aminated monoclinic HfO2(001) slab with 3.8 NH2 and 3.8 OH per nm², both in bridge sites, reacted hexafluorobutadiene (split into C4F5 (on O) and F (on Hf)), coverage 0.95 × 10¹⁴ cm⁻² by r2SCAN on r2SCAN+rVV10 geometries (remark: the surface is metastable, as it has a lower form; other products may be lower) => shift of the vacuum level by the adsorbate (relative to the adsorbate-free surface) 0.68 eV
non-crystalline Si3N4 functionalized with NH2 at 4.3 groups/nm² and NH at 4.3 groups/nm², intact adsorbed Ru(EtCp)2, coverage 0.86 × 10¹⁴ cm⁻² by r2SCAN on r2SCAN+rVV10 geometries (remark: one small patch, and a learned potential made the glass; the surface is metastable, as it has a lower form) => shift of the vacuum level by the adsorbate (relative to the adsorbate-free surface) 0.09 eV
bare (111) slab of bixbyite-phase In2O3, reacted NF3 (split into NO (with O from the slab, on O) and 3 × F (on In)), coverage 0.56 × 10¹⁴ cm⁻² by r2SCAN on r2SCAN+rVV10 geometries (remark: other products may be lower) => shift of the vacuum level by the adsorbate (relative to the adsorbate-free surface) 0.17 eV
bare β-Ga2O3 (010) surface, reacted GaEt3 (split into C4H10Ga (on O) and C2H5 (on Ga)), coverage 0.73 × 10¹⁴ cm⁻² by r2SCAN on r2SCAN+rVV10 geometries (remark: the surface is metastable, as it has a lower form; other products may be lower) => shift of the vacuum level by the adsorbate (relative to the adsorbate-free surface) -0.73 eV